First-principles data

[DFT (r2SCAN)] Fe3CoNi12 (P4/mmm): mean density of states in a window of roughly ±0.4 eV centred on E_F = 0.746 states/eV per atom, spin polarisation of the electronic states near the Fermi level = -61.83 %, highest spin magnetic moment among all atomic sites = 3.172 μ_B
[r2SCAN+SOC] C12H14Ru (P2_12_12_1), pressure: 4.5 GPa: theoretical bandgap energy = 3.10 eV
[SevenNet-0 (machine-learned potential)] MgZn5Te6 (P3m1): formation energy = -0.56 eV atom⁻¹
[rVV10] VSn2S6 (R-3): bulk modulus K = 41 GPa